Computed values

r2SCAN+rVV10 predicts that HgSnAs2 (space group I-42d, No. 122) has a bulk modulus B_0 of 58 GPa. r2SCAN meta-GGA predicts that Pt5SbSe3 (space group Pc, No. 7) has a bulk modulus B_0 of 137 GPa. r2SCAN meta-GGA gives TiPdPb (space group F-43m) a bulk modulus B_0 of 119 GPa. r2SCAN meta-GGA gives PtGeS (space group Pca21, No. 29) a bulk modulus B_0 of 147 GPa. r2SCAN+U predicts that CuTiF6 (space group P-1) has a bulk modulus B_0 of 23 GPa. r2SCAN+rVV10 predicts that Ge3SiTe6 (space group R-3, No. 148) has a bulk modulus B_0 of 15 GPa. r2SCAN meta-GGA predicts that MgZn4Se5 (space group P3m1) has a bulk modulus B_0 of 61 GPa. r2SCAN meta-GGA gives SmHgW2O8 (space group P-1, No. 2) a bulk modulus B_0 of 44 GPa. r2SCAN meta-GGA predicts that BaZnOS (space group P63mc, No. 186) has a bulk modulus B_0 of 61 GPa. r2SCAN+rVV10 gives NaInCl2 (space group Cm, No. 8) a bulk modulus B_0 of 17 GPa. r2SCAN meta-GGA predicts that Hf2CN (space group P4/mmm) has a bulk modulus B_0 of 266 GPa. r2SCAN meta-GGA predicts that SrHg3Ti4O12 (space group R3, No. 146) has a bulk modulus B_0 of 153 GPa. r2SCAN+rVV10 predicts that Hg2GaCl5 (space group P2/c, No. 13) has a bulk modulus B_0 of 13 GPa. r2SCAN+U predicts that MgFeSi(PO4)3 (space group R3c, No. 161) has a bulk modulus B_0 of 155 GPa. r2SCAN+rVV10 predicts that CuAuHg (space group F-43m, No. 216) has a bulk modulus B_0 of 104 GPa. r2SCAN meta-GGA predicts that FePdSe (space group P4/nmm, No. 129) has a bulk modulus B_0 of 26 GPa.